DFT results

Within rev-vdW-DF2//r2SCAN+rVV10, the etch step (*Si)(*SiH)2SiH + HF(g) → (*Si)(*SiH)2SiF + H2(g) (HF replacing H) on H-terminated Si(110) (one H per surface Si atom) (periodic slab with a lateral area of 1.25 nm²) (remark: r2SCAN+rVV10 missed its lab check on barriers) is found to have a barrier height ΔE‡ above the adsorbed pre-reaction complex of 1.27 eV, a saddle-point energy relative to the separated-reactant asymptote of 1.15 eV and a reverse activation barrier with respect to the adsorbed final state of 2.17 eV.